4H-SiC (P63mc), Mn on Si's site, 4H polytype, quasi-cubic (k) Si site, charge -1, 4 unpaired electrons, no free-carrier scattering, averaged over directions by PBEsol (partly with r2SCAN force constants) + T-matrix and Boltzmann transport (remark: the same calculation in r2SCAN missed its lab check on dopants that give free carriers; the defect's scattering is probably a little low; leaves out scattering by the defect's spin or reorientation; rough, as its electronic state depends on the k-points; rough, as an atom is too loosely held to be harmonic; sensitive to a small gap between the defect's levels) => threshold defect concentration (lowering the lattice thermal conductivity at 300 K by 10%) 1.4e+18 cm⁻³, threshold defect concentration (lowering the lattice thermal conductivity at 300 K by 50%) 1.8e+19 cm⁻³
cubic zinc selenide, substitutional In on the Zn site, charge state +1, free-carrier scattering neglected by PBEsol (partly with r2SCAN force constants) + T-matrix and Boltzmann transport (remark: the same calculation in r2SCAN missed its lab check on dopants that give free carriers; the defect's scattering is probably a little low) => threshold defect concentration (lowering the lattice thermal conductivity at 300 K by 10%) 7.9e+19 cm⁻³
bixbyite indium oxide, Ni interstitial defect, charge state +4, free-carrier scattering neglected by PBEsol (partly with r2SCAN force constants) + T-matrix and Boltzmann transport (remark: the same calculation in r2SCAN missed its lab check on dopants that give free carriers; the defect's scattering is probably a little low) => threshold defect concentration (lowering the lattice thermal conductivity at 300 K by 10%) 8.9e+18 cm⁻³, threshold defect concentration (lowering the lattice thermal conductivity at 300 K by 50%) 1.6e+20 cm⁻³
zincblende indium phosphide (F-43m), Na interstitial defect, charge state +1, free-carrier scattering neglected by PBEsol (partly with r2SCAN force constants) + T-matrix and Boltzmann transport (remark: the same calculation in r2SCAN missed its lab check on dopants that give free carriers; the defect's scattering is probably a little low) => threshold defect concentration (lowering the lattice thermal conductivity at 300 K by 10%) 9.1e+18 cm⁻³, threshold defect concentration (lowering the lattice thermal conductivity at 300 K by 50%) 1.4e+20 cm⁻³
tetragonal rutile tin dioxide, Fe interstitial defect, q = +2, 4 unpaired e⁻, directional avg., excl. free-carrier scattering by PBEsol (partly with r2SCAN force constants) + T-matrix and Boltzmann transport (remark: the same calculation in r2SCAN missed its lab check on dopants that give free carriers; the defect's scattering is probably a little low; leaves out scattering by the defect's spin or reorientation) => threshold defect concentration (lowering the lattice thermal conductivity at 300 K by 10%) 1.6e+19 cm⁻³, threshold defect concentration (lowering the lattice thermal conductivity at 300 K by 50%) 2.3e+20 cm⁻³